Calculated properties

At the DFT-LDA level, a film, in (110) orientation, of NiPt (roughly 12 Å in thickness, a {100} face of the cubic parent, outermost platinum substituted with copper) shows a density of states within about 0.2 eV of the Fermi level of 1.657 states/eV per atom, a spin polarisation near the Fermi level of -53.36 % and a largest spin moment on one atom of 0.702 μB.
According to DFT-LDA, TiMoN (I-4m2) has a density of states within about 0.2 eV of the Fermi level of 0.568 states/eV per atom.
According to RPBE, the (10-10) surface plane of alpha-Co (P6₃/mmc) (10.6 Å slab) has a density of states within about 0.2 eV of the Fermi level of 0.897 states/eV per atom, a spin polarisation near the Fermi level of -69.47 % and a largest spin moment on one atom of 1.782 μB.
At the DFT (PBE) level, the (11-20) surface plane of PtNiSi (P3m1) (3.9 Å slab) shows a density of states within about 0.2 eV of the Fermi level of 0.615 states/eV per atom.
At the revPBE level, B2 YAu shows a density of states within about 0.2 eV of the Fermi level of 0.601 states/eV per atom and a mean Fermi velocity of 6.054 10⁵ m/s.
According to r2SCAN meta-GGA, the (10-10) surface of HfN (P63/mmc) (10.8 Å film) has a density of states within about 0.2 eV of the Fermi level of 0.360 states/eV per atom.
According to DFT (PBE), the (100) surface plane of AuGa (Pnma) (15.5 Å slab) has a density of states within about 0.2 eV of the Fermi level of 0.335 states/eV per atom.
At the r2SCAN meta-GGA level, the (100) surface plane of IrCu₂Al₃ (Cmmm) (8.4 Å slab) shows a density of states within about 0.2 eV of the Fermi level of 0.254 states/eV per atom.
According to DFT (PBEsol), the (001) surface plane of Pt₂Al₉ (P2₁/c) (13.2 Å slab) has a density of states within about 0.2 eV of the Fermi level of 0.309 states/eV per atom.
According to DFT (PBEsol), the (11-20) surface plane of PdGa₂Al₂Ge (R3m) (8.6 Å slab) has a density of states within about 0.2 eV of the Fermi level of 0.336 states/eV per atom.
At the RPBE level, a film, in (111) orientation, of AuBi₂ (thickness ≈ 8 Å, Ag substituted for the outermost Bi) shows a density of states within about 0.2 eV of the Fermi level of 0.487 states/eV per atom.
According to DFT (PBEsol), a (010) film of Ga3Sn (about 8 Å thick (on the ordered crystal's own axes), with Zn for the outermost Sn) has a density of states within about 0.2 eV of the Fermi level of 0.425 states/eV per atom.
According to DFT (PBEsol), the (001) surface plane of orthorhombic PtSi (11.9 Å slab) has a density of states within about 0.2 eV of the Fermi level of 0.279 states/eV per atom.
At the DFT (PBEsol) level, the (100) surface of β-MnO2 (P42/mnm) (11.1 Å film) (remark: not the ground state) shows a density of states within about 0.2 eV of the Fermi level of 0.280 states/eV per atom, a spin polarisation near the Fermi level of 88.57 % and a largest spin moment on one atom of 2.815 μB.
At the DFT (PBEsol) level, the (11-20) surface plane of HfTaN₂ (P-6m2) (4.5 Å slab) shows a density of states within about 0.2 eV of the Fermi level of 0.711 states/eV per atom.
At the DFT (PBE) level, Ag2Al3 (C2/m) shows a density of states within about 0.2 eV of the Fermi level of 0.300 states/eV per atom.
According to DFT-LDA, the (111) surface of Sr2CoH6 (Fm-3m) (12.9 Å film) has a density of states within about 0.2 eV of the Fermi level of 0.178 states/eV per atom.
At the AM05 level, PbGe (P3m1) shows a density of states within about 0.2 eV of the Fermi level of 0.398 states/eV per atom.
At the DFT (PBEsol) level, the (100) surface plane of Ta₂Nb₃WC₆ (C2/m) (14.1 Å slab) shows a density of states within about 0.2 eV of the Fermi level of 0.388 states/eV per atom.
According to r2SCAN meta-GGA, the (10-10) surface of η-MgZn2 (P63/mmc) (8.9 Å film) (remark: doubtful) has a density of states within about 0.2 eV of the Fermi level of 0.283 states/eV per atom.
At the r2SCAN meta-GGA level, WTiC₂ (P-6m2) shows a density of states within about 0.2 eV of the Fermi level of 0.351 states/eV per atom and a mean Fermi velocity of 6.437 10⁵ m/s.
At the WC level, the (111) surface plane of L12 Ni₃Fe (Pm-3m) (6.1 Å slab) shows a density of states within about 0.2 eV of the Fermi level of 0.942 states/eV per atom, a spin polarisation near the Fermi level of -66.97 % and a largest spin moment on one atom of 2.979 μB.
At the DFT (PBEsol) level, the (010) surface of TiTaNbC3 (Imm2) (6.6 Å film) shows a density of states within about 0.2 eV of the Fermi level of 0.236 states/eV per atom.
According to DFT (PBE), the (11-20) surface plane of InAuSb₂ (P3m1) (4.3 Å slab) has a density of states within about 0.2 eV of the Fermi level of 0.780 states/eV per atom.
According to r2SCAN meta-GGA, WMo₃ (Immm) has a density of states within about 0.2 eV of the Fermi level of 0.509 states/eV per atom and a mean Fermi velocity of 7.749 10⁵ m/s.
According to DFT (PBE), the (10-10) surface plane of TiCrAlC (P-3m1) (7.7 Å slab) (remark: doubtful) has a density of states within about 0.2 eV of the Fermi level of 1.019 states/eV per atom.
At the DFT (PBE) level, the (001) surface plane of Ti₃Te₄ (C2/m) (12.4 Å slab) shows a density of states within about 0.2 eV of the Fermi level of 0.699 states/eV per atom.
According to rSCAN, the (010) surface plane of WMoSi₄ (P2₁/m) (9.0 Å slab) has a density of states within about 0.2 eV of the Fermi level of 0.407 states/eV per atom.
At the DFT-LDA level, the (110) surface plane of fcc Sn (3.4 Å slab) (remark: doubtful) shows a density of states within about 0.2 eV of the Fermi level of 0.630 states/eV per atom.
At the DFT-LDA level, a two-dimensional structure of InAl₂P₃ (P3m1) (1 layer thick) (remark: doubtful) shows a density of states within about 0.2 eV of the Fermi level of 0.349 states/eV per atom.
At the r2SCAN+rVV10 level, LiMg₂Ag (Fm-3m) shows a density of states within about 0.2 eV of the Fermi level of 0.323 states/eV per atom and a mean Fermi velocity of 11.02 10⁵ m/s.
At the DFT (PBE) level, the (010) surface plane of Pt2Mo-type VNi₂ (Immm) (3.6 Å slab) shows a density of states within about 0.2 eV of the Fermi level of 1.553 states/eV per atom, a spin polarisation near the Fermi level of 2.20 % and a largest spin moment on one atom of 1.123 μB.